formula & space group & case & functional & remark & result \\
\hline
SiSn & Cm, #8 & under biaxial strain of -0.75% in the (001) plane & r2SCAN & - & density of electronic states g(E) within roughly 0.2 eV on either side of the Fermi level 0.031 states/eV per atom; energy difference ΔE with respect to the unstrained lattice 1.204 meV/atom; mean in-plane stress σ$_∥$ (positive = tensile) -0.960 GPa \\
NiCoSi$_2$ & P4/mmm, #123 & under biaxial strain of -2.4% in the (100) plane & LDA & - & density of electronic states g(E) within roughly 0.2 eV on either side of the Fermi level 0.524 states/eV per atom; energy difference ΔE with respect to the unstrained lattice 4.149 meV/atom; mean in-plane stress σ$_∥$ (positive = tensile) -2.113 GPa \\
MoCrN$_2$ & P-3m1, #164 & - & WC & doubtful & density of electronic states g(E) within roughly 0.2 eV on either side of the Fermi level 0.683 states/eV per atom; ⟨v$_F$⟩ 4.362 10⁵ m/s \\
ZrNbCl6 & Fm-3m & - & PBE & - & density of electronic states g(E) within roughly 0.2 eV on either side of the Fermi level 0.696 states/eV per atom \\
Fe$_2$Sr$_2$O$_5$ & P4/mmm, #123 & spin-unpolarized & PBE & - & density of electronic states g(E) within roughly 0.2 eV on either side of the Fermi level 1.532 states/eV per atom; energy relative to the ferromagnetically initialized state 1064 meV per Fe atom \\
AlGaNSb & R3m, #160 & - & PBE & doubtful & density of electronic states g(E) within roughly 0.2 eV on either side of the Fermi level 0.314 states/eV per atom \\
RhZr$_2$ & I4/mcm, #140 & - & PBEsol & - & density of electronic states g(E) within roughly 0.2 eV on either side of the Fermi level 1.365 states/eV per atom \\
Sn$_4$C$_3$Ge & P3m1, #156 & +1.5% [0001] uniaxial strain & LDA & - & density of electronic states g(E) within roughly 0.2 eV on either side of the Fermi level 0.268 states/eV per atom \\
Co4HfNbSi4 & Cmmm & +0.8% biaxial strain in the (010) plane & LDA & - & density of electronic states g(E) within roughly 0.2 eV on either side of the Fermi level 0.509 states/eV per atom; energy difference ΔE with respect to the unstrained lattice 1.998 meV/atom; mean in-plane stress σ$_∥$ (positive = tensile) 3.061 GPa \\
sobolevskite (PdBi) & P63/mmc & on the lattice of PdTe & PBEsol & - & density of electronic states g(E) within roughly 0.2 eV on either side of the Fermi level 0.436 states/eV per atom; ⟨v$_F$⟩ 8.869 10⁵ m/s; polarization-averaged intraband plasma energy 7.211 eV; Drude ħω_p (ab-plane component) 7.435 eV; ω$_p$ ∥ c 6.740 eV; ρ × λ (directional average) 9.692 10⁻¹⁶ Ω m² \\
Co$_4$Fe$_3$Mn & Cm, #8 & - & RPBE & - & density of electronic states g(E) within roughly 0.2 eV on either side of the Fermi level 0.824 states/eV per atom; near-E$_F$ spin polarization -32.14 %; maximum site-projected spin moment 2.784 μB \\
VTiGe$_2$Si$_2$ & C2, #5 & constrained to the TiTaGe$_2$Si$_2$ lattice & LDA & - & density of electronic states g(E) within roughly 0.2 eV on either side of the Fermi level 0.398 states/eV per atom \\
Li4Na2HgPb & P4/mmm & - & PBEsol & - & density of electronic states g(E) within roughly 0.2 eV on either side of the Fermi level 0.424 states/eV per atom \\
TiCaB$_4$C$_4$ & P4/m, #83 & under biaxial strain of -2% in the (001) plane & LAK & - & density of electronic states g(E) within roughly 0.2 eV on either side of the Fermi level 0.129 states/eV per atom \\
palladium ditelluride & P-3m1, #164 & - & PBE+D3(BJ) & - & density of electronic states g(E) within roughly 0.2 eV on either side of the Fermi level 0.482 states/eV per atom; ⟨v$_F$⟩ 6.790 10⁵ m/s \\
MoGeC2 & P3m1 & - & LDA & - & density of electronic states g(E) within roughly 0.2 eV on either side of the Fermi level 0.423 states/eV per atom \\
Ni$_2$FeGe & P4/mmm, #123 & under biaxial strain of +2% in the (001) plane & LDA (VWN) & not the ground state & density of electronic states g(E) within roughly 0.2 eV on either side of the Fermi level 0.902 states/eV per atom; ⟨v$_F$⟩ 1.830 10⁵ m/s; near-E$_F$ spin polarization -68.83 %; maximum site-projected spin moment 2.048 μB \\
indium & Im-3m, #229 & - & AM05 & - & density of electronic states g(E) within roughly 0.2 eV on either side of the Fermi level 0.448 states/eV per atom; ⟨v$_F$⟩ 15.31 10⁵ m/s; second-order elastic constant C$_{11}$ 41.82 GPa; second-order elastic constant C$_{12}$ 43.17 GPa; second-order elastic constant C$_{44}$ 12.32 GPa \\
C15 V$_2$Ta & Fd-3m, #227 & constrained to the HfV$_2$ lattice & SCAN & - & density of electronic states g(E) within roughly 0.2 eV on either side of the Fermi level 1.416 states/eV per atom \\
PtAu & R-3m & - & r2SCAN & - & density of electronic states g(E) within roughly 0.2 eV on either side of the Fermi level 0.538 states/eV per atom; ⟨v$_F$⟩ 6.930 10⁵ m/s; Voigt–Reuss–Hill shear modulus 46.41 GPa; Young's modulus (Voigt–Reuss–Hill average) 129.7 GPa; second-order elastic constant C$_{11}$ 309.4 GPa; second-order elastic constant C$_{12}$ 167.9 GPa \\
PtVS$_4$ & P2/m, #10 & - & LDA (VWN) & - & density of electronic states g(E) within roughly 0.2 eV on either side of the Fermi level 0.437 states/eV per atom; near-E$_F$ spin polarization 71.54 %; maximum site-projected spin moment 1.002 μB \\
KAg2BN2 & I4/mmm & - & LDA & doubtful & density of electronic states g(E) within roughly 0.2 eV on either side of the Fermi level 0.062 states/eV per atom \\
Si5Ge3Sn2 & R3m & -2.4% uniaxial strain along [0001] & optB86b-vdW & - & density of electronic states g(E) within roughly 0.2 eV on either side of the Fermi level 0.042 states/eV per atom \\
Ni$_4$SiGe$_3$ & Pm, #6 & under biaxial strain of -1% in the (001) plane & LDA & - & density of electronic states g(E) within roughly 0.2 eV on either side of the Fermi level 0.335 states/eV per atom \\